Calculations on YHfCu₄ [P4/mmm] with DFT (PBEsol) yield a resistivity times mean free path, ρλ (in the basal plane) of 12.35 10⁻¹⁶ Ω m², a resistivity times mean free path, ρλ (along c) of 55.14 10⁻¹⁶ Ω m² and a Poisson's ratio (Hill average) of 0.345.
Calculations on AgMgBi [F-43m] (at 3 GPa) with hybrid DFT (HSE06) yield a computed band gap of 0.00 eV.
Calculations on Cs₃AuBr₂ [Immm] with hybrid DFT (HSE06) yield a computed band gap of 3.79 eV.
When Al0.5In0.5N (alloy, wurtzite, P63mc) is measured, the optical gap is 2.56 eV (film, sputtered on sapphire, degenerate n-type 10^20-10^21 cm-3, Burstein-Moss shifted). With GLLB-SC, we obtain for ordered Al₀.₅In₀.₅N [Pmn2₁] a computed smallest direct gap of 2.178 eV.
With DFT (PBEsol), we obtain for Ca₂Zn₂Sb₂O [P6₃/mmc] (remark: without LO-TO splitting) a top optical phonon of 580 cm⁻¹.
With MACE-MPA-0 (machine-learned potential), we obtain for ordered In₀.₅Al₀.₅Sb₀.₂₅As₀.₇₅ [P4̄m2] (ε_[001] = +1.5%, uniaxial) a lowest optical phonon at the zone centre (negative if imaginary) of 41.78 cm⁻¹.
Calculations on CsMgTlF₄ [I4mm] with DFT (r2SCAN) yield a hole mass (harmonic mean over directions) of 1.271 m_e.
Calculations on Ge3C [R3m] with DFT-LDA yield an energy of formation of 0.57 eV per atom.
With SevenNet-0 (machine-learned potential), we obtain for ZnSc₂SeS₃ [Cm] (remark: without LO-TO splitting) a top optical phonon of 309 cm⁻¹.
With DFT (PBEsol), we obtain for ordered Ba₀.₂₅Sr₀.₇₅NiSi [I4mm] (under biaxial strain of +1.5% in the (100) plane) a density of states within about 0.4 eV of the Fermi level of 0.696 states/eV per atom, an energy relative to the unstrained cell of 1.919 meV/atom and a mean in-plane stress, positive in tension of 0.868 GPa.
Calculations on TiMoGe₂Si₂ [Amm2] (ε_[001] = +2%, uniaxial) with hybrid DFT (HSE06) yield a density of states within about 0.2 eV of the Fermi level of 0.331 states/eV per atom, an energy relative to the unstrained cell of 5.540 meV/atom and a uniaxial stress, positive in tension of 6.101 GPa.
Calculations on K₂Tl₃InBr₆ [C2] (under biaxial strain of +1% in the (001) plane) with DFT (r2SCAN) (remark: without LO-TO splitting) yield a top optical phonon of 125 cm⁻¹.
With DFT (PBEsol), we obtain for BaCu₂ [P6/mmm] a lowest optical phonon at the zone centre (negative if imaginary) of 100.3 cm⁻¹.
Calculations on Cd₂Cu [P4/mmm] with MACE-MPA-0 (machine-learned potential) yield an elastic constant C44 of 4.84 GPa, a Poisson's ratio (Hill average) of 0.423, a longitudinal speed of sound in a polycrystal of 2.864 km/s, a transverse speed of sound in a polycrystal of 1.047 km/s and an elastic Debye temperature of 134.5 K.
Calculations on Pd₂Ni [I4/mmm] (ε_[001] = +2%, uniaxial) with vdW-DF-C09 yield a net moment of 0.47 μB per atom.
With AM05, we obtain for HfPtPdCu [I4̄m2] (under biaxial strain of +1.6% in the (001) plane) a density of states within about 0.2 eV of the Fermi level of 0.369 states/eV per atom, a mean Fermi velocity of 5.525 10⁵ m/s and a mean in-plane stress, positive in tension of 3.962 GPa.